DFT results

compound & case & functional & effective coordination number of thulium & average bond distance of Tm to its bonded neighbors [angstrom] & effective coordination number of hafnium & average bond distance of Hf to its bonded neighbors [angstrom] & effective coordination number of oxygen & average bond distance of O to its bonded neighbors [angstrom] \\
\hline
monoclinic HfO$_2$, space group P21/c, doped with thulium (12.5% of cation sites) and containing 3.12% compensating oxygen vacancies & 0 GPa, Hf$_{28}$Tm$_4$O$_{62}$ quasirandom supercell, single configuration & r2SCAN+rVV10 & 6.6 & 2.253 & 6.5 & 2.119 & 3.4 & 2.131 \\